Calculated properties

## wurtzite GaN (space group P63mc), As on N's site next to F on N's site, charge +1, spin 1/2, about C1 symmetry, nucleus: N with 4 Ga at 1.92 to 1.96 Å, 3.37 Å from the atom with the most spin, mean of 2 alike
DD-PBE0 on HSE06 geometries results
remark: this charge is never the stable one; the sign means little, as η is near 1
quadrupole coupling eQVzz/h of ¹⁴N: -0.33 MHz

## wurtzite aluminum nitride, Ag at the Al position (Ag_Al), charge 0, spin 1, about C1 symmetry, nucleus: N with 3 Al at 1.83 to 1.87 Å and 1 Ag at 2.12 Å, 3.49 Å from the atom with the most spin
r2SCAN on HSE06 geometries results
quadrupole coupling eQVzz/h of ¹⁴N: 2.25 MHz
net spin on the atom (in its Voronoi cell): 0.250 electrons

## β-silicon nitride, Hf–Al complex (Hf_Si–Al_Si), charge 0, spin 1/2, about Cs symmetry, nucleus: N with 3 Si at 1.75 to 1.77 Å, 2.83 Å from the atom with the most spin, mean of 2 alike
r2SCAN on HSE06 geometries results
quadrupole coupling eQVzz/h of ¹⁴N: -1.18 MHz
net spin on the atom (in its Voronoi cell): 0.109 electrons

## carbon (C) (space group Fd3̄m, no. 227), Si–N complex (Si_C–N_C), charge 0, spin 1/2, about Cs symmetry, nucleus: N with 2 C at 1.44 Å and 1 Si at 1.65 Å, part of the defect, 2.04 Å from the atom with the most spin
DD-PBE0 on HSE06 geometries results
remark: the sign means little, as η is near 1
quadrupole coupling eQVzz/h of ¹⁴N: -4.02 MHz

## disilicon dinitride oxide (Si₂N₂O) (space group Cmc2₁, no. 36), Mn at the Si position (Mn_Si), charge -1, spin 2, about C1 symmetry, nucleus: N with 2 Si at 1.67 Å and 1 Mn at 1.96 Å, 1.96 Å from the atom with the most spin
r2SCAN on HSE06 geometries results
quadrupole coupling eQVzz/h of ¹⁴N: -1.35 MHz
net spin on the atom (in its Voronoi cell): 0.087 electrons

## boron nitride (BN) (space group F4̄3m, no. 216), Co at the B position (Co_B), charge +1, spin 1/2, about Cs symmetry, nucleus: N with 4 B at 1.54 to 1.57 Å, 3.96 Å from the atom with the most spin
r2SCAN on HSE06 geometries results
quadrupole coupling eQVzz/h of ¹⁴N: -0.30 MHz
net spin on the atom (in its Voronoi cell): 0.018 electrons

## 4H-silicon carbide, N–Mg complex (N_C–Mg_Si), 4H polytype, charge +1, spin 1, on the hexagonal site of C and the quasi-cubic site of Si, about Cs symmetry, nucleus: N with 3 Si at 1.83 Å and 1 Mg at 2.04 Å, part of the defect, 3.48 Å from the atom with the most spin
r2SCAN on HSE06 geometries results
quadrupole coupling eQVzz/h of ¹⁴N: -2.22 MHz
net spin on the atom (in its Voronoi cell): 0.007 electrons

## hexagonal germanium oxide, Y–N complex (Y_Ge–N_O), charge +1, spin 1/2, about C1 symmetry, nucleus: N with 1 O at 1.33 Å, 1 Ge at 1.89 Å and 1 Y at 2.37 Å, part of the defect and with the most spin
r2SCAN on HSE06 geometries results
remark: a lower, rearranged state exists; the sign means little, as η is near 1
quadrupole coupling eQVzz/h of ¹⁴N: -4.46 MHz

## monoclinic zirconium oxide (space group P2₁/c, no. 14), N–La complex (N_O–La_Zr), charge +3, spin 1/2, on the O site with 3 Zr at a mean 2.09 Å, about C1 symmetry, nucleus: N with 2 O at 1.34 to 1.36 Å, 2 Zr at 2.54 to 2.58 Å and 1 La at 3.00 Å, part of the defect and with the most spin
r2SCAN on HSE06 geometries results
quadrupole coupling eQVzz/h of ¹⁴N: 4.88 MHz
net spin on the atom (in its Voronoi cell): 0.642 electrons